Calculations on Co3NiSi8 [Cmmm] (-1.5% biaxial strain in the (001) plane) with GGA-PBEsol yield a first-shell Co bond distance (max.) of 2.298 Å and a perpendicular strain ε⊥ along the (001) normal of 1.335 %.